| Crystal | Symmetry | Case | Method | Remark | Result |
|---|---|---|---|---|---|
| As2Te2Se | No. 166 | - | r2SCAN+D4 | - | average volume per atom 27 Å³/atom |
| Lu2S3 | C2/m | - | r2SCAN+D4 | - | compression modulus 37 GPa |
| spinel CdAl2S4 | Fd-3m | - | r2SCAN meta-GGA | - | net magnetization 0.0 Bohr magnetons per atom |
| Sr11EuBi12Cu12S36 | No. 6 | - | r2SCANh | the magnetic order is undecided | net magnetization 0.1 Bohr magnetons per atom |
| Ir3Te8 | R-3 | (10-11) surface | r2SCAN meta-GGA | on the second side of (10−11), C next to Ir, H to Ir and Te | CH4 dissociated-state energy with the fragments next to each other (r2SCAN meta-GGA) 0.71 eV |
| K2Li6CeO6 | No. 148 | - | r2SCAN meta-GGA | - | average volume per atom 14 Å³/atom |
| Cs2AgH2I2F3 | No. 5 | (13-1) slab | r2SCAN+rVV10 | perhaps lowered by a distortion | surface energy 0.2 J/m2 |
| K3Gd3O5NH | No. 12 | - | r2SCAN meta-GGA | - | ΔE_f -2.4 eV atom⁻¹ |
| Pa3Ge | No. 86 | - | r2SCAN meta-GGA | - | ΔE_f -0.2 eV atom⁻¹ |
| Na12Nb4O15(O2) | No. 8 | (20-1) slab | r2SCAN meta-GGA | - | surface energy 0.7 J/m2 |
| As23Te2S24Br23 | No. 1 | - | HSE06+D3 | - | net magnetization 0.0 Bohr magnetons per atom |
| LaCo4Si3P9 | No. 146 | - | r2SCAN+rVV10 | - | calculated band gap 0.0 eV |
| Li2(NH3)Te | No. 156 | - | G0W0 from r2SCAN | - | calculated electronic energy gap E_g in the G0W0 approximation 4.53 eV |
| CdGeN2 | I-42d | - | r2SCAN+rVV10 | - | ΔE_f -0.2 eV atom⁻¹ |
| BaMg16Zn15Te32 | No. 1 | - | HSEsol | - | average volume per atom 31 Å³/atom |
| AlSbSe4 | No. 23 | - | HSE06 hybrid DFT | - | calculated minimum direct band gap 2.17 eV |